DFT results

Li6C3Cl2 (C2/m) by DFT-PBEsol => shear modulus G 11 GPa, Young's modulus 29 GPa
Ti4O5F (C2, monoclinic) by DFT-r2SCAN => shear modulus G 87 GPa, Young's modulus 227 GPa